Simulation summary

At the r2SCAN meta-GGA level, 312 MAX phase C2GeTi3 shows a volume of 12.3 Å³/atom.

According to r2SCAN meta-GGA, the (112) face of Hf-Ni-Ga compound Hf4NiGa (P4/mcc) has a surface energy of 2.02 J/m2.

At the r2SCAN meta-GGA level, the (211) face of Zr4Co4Si7 (zirconium cobalt silicide) (I4/mmm) (spin-restricted) shows a work function of 3.97 eV.

At the r²SCAN+rVV10 level, the (013) surface of Y2Se3 (Fddd) shows a surface energy of 0.61 J/m2.